First-principles data

Compound & Space group & System & Theory & Remark & Result & experiment \\
\hline
δ-TiN & - & - & RPBE & - & density of states within about 0.2 eV of the Fermi level 0.439 states/eV per atom; mean Fermi velocity 6.843 10⁵ m/s; shear modulus (Hill average) 177.8 GPa; Young's modulus (Hill average) 434.9 GPa; elastic constant C11 541.8 GPa; elastic constant C12 121.9 GPa & shear modulus 176.2 GPa, Young's modulus 350 GPa, C11 625 GPa (cubic), C12 165 GPa (cubic) \\
TaWSe4 & P-6m2 & +1% biaxial strain in the (0001) plane & GGA-PBE & - & density of states within about 0.2 eV of the Fermi level 0.431 states/eV per atom & - \\
ZrGa$_3$ & I4/mmm, No. 139 & - & r²SCAN & - & density of states within about 0.2 eV of the Fermi level 0.258 states/eV per atom; mean Fermi velocity 7.951 10⁵ m/s & - \\
NaBe$_2$Ge$_2$ & P4/nmm, No. 129 & fixed CaBe$_2$Ge$_2$ cell & GGA-PBE & - & density of states within about 0.2 eV of the Fermi level 0.302 states/eV per atom & - \\
WAg & Cmmm, No. 65 & - & GGA-PBEsol & - & density of states within about 0.2 eV of the Fermi level 0.696 states/eV per atom; mean Fermi velocity 5.576 10⁵ m/s & - \\
CrBr$_2$ & P$\bar{3}$m1, No. 164 & - & r²SCAN & - & density of states within about 0.2 eV of the Fermi level 1.269 states/eV per atom; mean Fermi velocity 1.329 10⁵ m/s; spin polarisation near the Fermi level 100 %; largest spin moment on one atom 3.826 μB & - \\
AlB2-type HfB$_2$ & - & +1.6% (0001) biaxial strain & LDA & - & density of states within about 0.2 eV of the Fermi level 0.106 states/eV per atom; energy relative to the unstrained cell 9.350 meV/atom; mean in-plane stress, positive in tension 9.585 GPa & - \\
MgCdTe2 & P4/mmm & -1.5% uniaxial strain along [001], other dimensions held & GGA-PBEsol & - & density of states within about 0.2 eV of the Fermi level 0.241 states/eV per atom; mean Fermi velocity 4.300 10⁵ m/s; energy relative to the unstrained cell 1.836 meV/atom; uniaxial stress, positive in tension -1.640 GPa & - \\
WV2CrN4 & P-3m1 & - & GGA-PBE & - & density of states within about 0.2 eV of the Fermi level 0.394 states/eV per atom & - \\
Rb$_3$Sr & Pm$\bar{3}$m, No. 221 & - & optB88-vdW & - & density of states within about 0.2 eV of the Fermi level 1.057 states/eV per atom; mean Fermi velocity 4.604 10⁵ m/s & - \\
AgSn$_2$ & Fm$\bar{3}$m, No. 225 & - & GGA-PBE & doubtful & density of states within about 0.2 eV of the Fermi level 0.531 states/eV per atom; mean Fermi velocity 10.24 10⁵ m/s & - \\
CdBeTiPb2 & P4/nmm & - & GGA-PBEsol & doubtful & density of states within about 0.2 eV of the Fermi level 0.833 states/eV per atom & - \\
SrNb$_2$C$_2$ & P2/m, No. 10 & +2% (010) biaxial strain, out-of-plane dimension fixed & LDA & - & density of states within about 0.2 eV of the Fermi level 0.619 states/eV per atom & - \\
Ag$_2$NiSn & Pm, No. 6 & +3.6% (001) biaxial strain, out-of-plane dimension fixed & GGA-PBEsol & - & density of states within about 0.2 eV of the Fermi level 0.421 states/eV per atom; energy relative to the unstrained cell 29.55 meV/atom; mean in-plane stress, positive in tension 7.107 GPa & - \\
CoCdSi$_2$As$_2$ & R3m, No. 160 & - & GGA-PBE & - & density of states within about 0.2 eV of the Fermi level 0.552 states/eV per atom & - \\
fcc Re & - & - & optB88-vdW & - & density of states within about 0.2 eV of the Fermi level 0.891 states/eV per atom; mean Fermi velocity 7.310 10⁵ m/s; Drude plasma energy (mean over directions) 9.652 eV; resistivity times mean free path, ρλ (mean over directions) 4.357 10⁻¹⁶ Ω m² & - \\